Task: estimate the r²SCAN result for orthorhombic Ni3Se2S (Cmcm).
Answer: volume 15.4 A^3/atom

Q: What does PBEsol with the coupling to phonons give for trigonal RhCu2 (P-3m1)?
A: The linear specific heat coefficient is 8.02 mJ/(mol K²).